Calculated properties

| Formula | Symmetry | System | Functional | Result |
|---|---|---|---|---|
| Mg | P6_3/mmc, #194 | mode I cleavage on (10-10), cleaved between atomic layers spaced 1.83 Å apart | DFT (r2SCAN) | normal traction T_n at rigid opening δ = 1.05 Å 7.24 GPa; normal traction T_n at rigid opening δ = 1.4 Å 5.46 GPa; normal traction T_n at rigid opening δ = 1.9 Å 3.33 GPa; normal traction T_n at rigid opening δ = 2.6 Å 1.64 GPa; normal traction T_n at rigid opening δ = 3.6 Å 0.57 GPa |
| Ir3Ta | Pm-3m, #221 | mode I cleavage on (111), L1₂ structure, cleaved between planes 2.25 Å apart, both faces terminated by mixed Ir–Ta layers | DFT (r2SCAN) | normal traction T_n at rigid opening δ = 0.15 Å 26.7 GPa; normal traction T_n at rigid opening δ = 0.3 Å 39.9 GPa; normal traction T_n at rigid opening δ = 0.45 Å 44.6 GPa; normal traction T_n at rigid opening δ = 0.51 Å 44.9 GPa; normal traction T_n at rigid opening δ = 0.6 Å 44.2 GPa; normal traction T_n at rigid opening δ = 0.8 Å 39.4 GPa |